crystal, case, theory, remark, "bulk-to-segregation-site energy difference for the solute, substitutional in bulk CoSi as reference (negative = exothermic segregation) [eV]"
Co substituting for Si at the coincidence interface of B20 CoSi(001) with Ti(0001), "substituting on the most open Si site, one antisite atom per 1.15 nm², matched at 6:15 surface cells, rotated by 0°, Ti strained by 3.4% and -0.5%", r²SCAN, "not checked against measurements; an idealized interface, with no sites tried inside the Ti; the partner has distorted; a lower structure may exist; the host has moments that may be an artifact; the interface was relaxed in a higher electronic state", -0.68